First-principles data

Nb2VO4 (Pnnm), double counting: following, bands: r2scan, kelvin: 600, wavelength: 633 by r2SCAN+DMFT at 600 K with no U on the anions → paramagnetic-phase gap from DMFT optics 1.5 eV, R(633 nm) from DMFT 31 %, DMFT absorption coefficient at 633 nm 12.2 per μm, DMFT absorption onset (α = 5 μm⁻¹) in the insulating state 1.7 eV, solar-weighted absorptance of the 200-nm-thick insulator film from dynamical mean-field theory 53 %
scrutinyite-type stannic oxide, temperature: 300, grain: 20 by Boltzmann equation in r2SCAN → r2SCAN BTE lattice thermal conductivity at room temperature, averaged over x, y and z 28.01 W/mK, smallest eigenvalue of the κ$_L$ tensor at room temperature (r2SCAN-BTE) 25.14 W/mK, max-to-min anisotropy ratio of the phonon thermal conductivity at room temperature from r²SCAN BTE calculations 1.25, mean relative phonon linewidth at room temperature (BTE, r2SCAN) 0.70 %, proportion of κ$_L$ due to wave-like phonon tunnelling at room temperature (Boltzmann equation, r2SCAN) 0.95 %, average lattice thermal conductivity at room temperature for a grain size of 20 nm (r2SCAN) 7.5 W/mK [experiment: SnO2 (P42/mnm): thermal conductivity = 0.302 W/(cm K), or 30.2 W/(m K) (ceramic, 310.5 K, 98 wt% SnO2, bulk density 6.56 g/cm3)]